Task: estimate the r2SCAN meta-GGA result for tetragonal V2FeH6 [I4/mmm].
Answer: largest atomic moment 2.15 μB, magnetisation 0.00 T, size of the spin polarisation at Fermi level 0.00 % and lead of parallel spins over the best other order -61 meV per magnetic atom